{"formula": "Sc4IrTe", "sg": "Pnma", "case": "193Ir Mössbauer spectrum", "xc": "r2SCAN", "Ir Mössbauer isomer shift with respect to iridium metal [mm/s]": 2.59}
{"formula": "MgHfIrGa", "sg": "F-43m", "case": "193Ir Mössbauer spectroscopy", "xc": "r2SCAN", "Ir Mössbauer isomer shift with respect to iridium metal [mm/s]": 1.20, "iridium quadrupole splitting Δ [mm/s]": 0.00}
{"formula": "Ca2Rh3Ir", "sg": "P6_3/mmc", "case": "193Ir Mössbauer spectroscopy", "xc": "r2SCAN", "Ir Mössbauer isomer shift with respect to iridium metal [mm/s]": 1.27}
{"formula": "RhIrZn4Ge2", "sg": "P-6m2", "case": "193Ir Mössbauer spectroscopy", "xc": "r2SCAN", "Ir Mössbauer isomer shift with respect to iridium metal [mm/s]": 0.15}
{"formula": "Zn2FeIrO6", "sg": "P2_1/c", "case": "193Ir Mössbauer spectroscopy", "xc": "r2SCAN", "Ir Mössbauer isomer shift with respect to iridium metal [mm/s]": -0.20}
{"formula": "Y6IrSn2", "sg": "P-62m", "case": "193Ir Mössbauer spectroscopy", "xc": "r2SCAN", "Ir Mössbauer isomer shift with respect to iridium metal [mm/s]": 2.14}
{"formula": "Ca3IrIn3Sn2", "sg": "P-62m", "case": "193Ir Mössbauer spectroscopy", "xc": "r2SCAN", "Ir Mössbauer isomer shift with respect to iridium metal [mm/s]": -0.11}
{"formula": "iridium dinitride", "sg": "P2_1/c", "case": "193Ir Mössbauer spectroscopy", "xc": "r2SCAN", "Ir Mössbauer isomer shift with respect to iridium metal [mm/s]": -0.48}
{"formula": "La6Ir2AsSe3", "sg": "C2/m", "case": "193Ir Mössbauer spectroscopy", "xc": "r2SCAN+rVV10", "Ir Mössbauer isomer shift with respect to iridium metal [mm/s]": 3.79}
{"formula": "Ti3IrTe6", "sg": "R-3", "case": "193Ir Mössbauer spectrum", "xc": "r2SCAN", "Ir Mössbauer isomer shift with respect to iridium metal [mm/s]": -1.77}
{"formula": "Rh4IrPt7", "sg": "P-3m1", "case": "193Ir Mössbauer spectrum", "xc": "r2SCAN", "Ir Mössbauer isomer shift with respect to iridium metal [mm/s]": -0.30}
{"formula": "Sr2IrZn", "sg": "Amm2", "case": "193Ir Mössbauer spectroscopy", "xc": "r2SCAN", "Ir Mössbauer isomer shift with respect to iridium metal [mm/s]": 1.53}
{"formula": "Ca2Ir2In3", "sg": "C2/m", "case": "193Ir Mössbauer spectroscopy", "xc": "r2SCAN", "Ir Mössbauer isomer shift with respect to iridium metal [mm/s]": 0.04}
{"formula": "Rh3IrPt4", "sg": "C2/m", "case": "193Ir Mössbauer spectroscopy", "xc": "r2SCAN", "Ir Mössbauer isomer shift with respect to iridium metal [mm/s]": -0.11}
{"formula": "La2IrPtIn4", "sg": "Amm2", "case": "193Ir Mössbauer spectrum", "xc": "r2SCAN", "Ir Mössbauer isomer shift with respect to iridium metal [mm/s]": 0.08}
{"formula": "Hf2Ni5Ir", "sg": "Pbam", "case": "193Ir Mössbauer spectroscopy", "xc": "r2SCAN", "Ir Mössbauer isomer shift with respect to iridium metal [mm/s]": 1.09}
{"formula": "Ag3IrCl8", "sg": "C222", "case": "193Ir Mössbauer spectroscopy", "xc": "r2SCAN+rVV10", "Ir Mössbauer isomer shift with respect to iridium metal [mm/s]": -1.42}
{"formula": "SrIrAl", "sg": "Pbcm", "case": "193Ir Mössbauer spectroscopy", "xc": "r2SCAN", "Ir Mössbauer isomer shift with respect to iridium metal [mm/s]": 1.11}
{"formula": "Li4TiIrO6", "sg": "C2", "case": "193Ir Mössbauer spectroscopy", "xc": "r2SCAN", "Ir Mössbauer isomer shift with respect to iridium metal [mm/s]": -0.99}
{"formula": "Ti2Fe2Ir2GaAl", "sg": "P-4m2", "case": "193Ir Mössbauer spectroscopy", "xc": "r2SCAN", "Ir Mössbauer isomer shift with respect to iridium metal [mm/s]": 0.79}
{"formula": "LaIrPdP2", "sg": "P4/nmm", "case": "193Ir Mössbauer spectroscopy", "xc": "r2SCAN", "Ir Mössbauer isomer shift with respect to iridium metal [mm/s]": 0.54}
{"formula": "HfCoIrZn", "sg": "F-43m", "case": "193Ir Mössbauer spectroscopy", "xc": "r2SCAN", "Ir Mössbauer isomer shift with respect to iridium metal [mm/s]": 0.92}
{"formula": "Ba3Ir2Si4", "sg": "C2/m", "case": "193Ir Mössbauer spectroscopy", "xc": "r2SCAN", "Ir Mössbauer isomer shift with respect to iridium metal [mm/s]": 0.68}
{"formula": "MgIrSn4", "sg": "I4/mcm", "case": "193Ir Mössbauer spectroscopy", "xc": "r2SCAN", "Ir Mössbauer isomer shift with respect to iridium metal [mm/s]": -0.95}